DFT results

* VRh3Ga2(110) surface [No. 123], thickness t = 8.0 Å: GGA-PBEsol surface energy per unit area 2.0 J m-2
* TaPtSSe3 [No. 156], neutral Se monovacancy (V_Se) (site 3 of 3), 24 atoms/cell: rVV10 DOS within ~0.4 eV of EF 0.464 states/eV per atom
* CoAl3(0001) surface [No. 194], thickness t = 7.5 Å: HSE work function φ 3.4 eV
* Y6BiSe5 [C2/m]: PET-OMat-S (machine-learned potential) volume per atom 25 Å³/atom